[PET-OMat-S (machine-learned potential)] B1 zinc oxide, uniaxial [111] strain of -1.5%: E_strain = 1.491 meV/atom, stress along the uniaxial loading direction (positive for tension) = -3.048 GPa
[DFT (PBEsol)] orthorhombic B₄PAsSb₂ (Amm2), (010) in-plane biaxial strain of +1.5%, no out-of-plane cell relaxation: E_strain = 6.697 meV/atom, mean in-plane stress σ_∥ (positive = tensile) = 4.658 GPa